Computed values

compound; symmetry; case; method; result
BN; P-6m2, #187; neutral boron self-interstitial (B_i), calculated in a cell of 36 atoms; LAK; "cell spin magnetic moment 1 Bohr magnetons; largest atomic spin magnetic moment 0.281 Bohr magnetons"
NaHg2; P6/mmm, #191; (10-11) facet, slab thickness = 10.7 Å; PET-OMat-S (machine-learned potential); surface formation energy 0.24 J/m^2